Calculated properties

* amorphous InGaZnO_x (In/Ga/Zn molar ratio 3/1/2), Zn atom (bonded to 4 O at 1.92 to 2.02 Å), non-defective cell, melt-quench realization 2: LAK on r2SCAN geometries (remark: such values missed their lab check; a learned potential made the glass) ⁶⁷Zn C_Q 11.2 MHz
* amorphous InGaZnO_x (In/Ga/Zn molar ratio 5/1/3), Zn atom (bonded to 3 O; to 4 O without the defect; 1.90 Å from the defect) at an O vacancy holding one H (charge -1; as H on metal; the missing O was bonded to 1 Ga and 2 Zn; nearest metals In at 1.6 Å, In at 1.8 Å, Zn at 1.9 Å, Zn at 3.5 Å and In at 3.6 Å): LAK on r2SCAN geometries (remark: such values missed their lab check; a learned potential made the glass; it may ionize in a larger cell; metals trap two of the electrons, and in HSE06 such forms are almost never as stable as charge +1) ⁶⁷Zn C_Q 43.1 MHz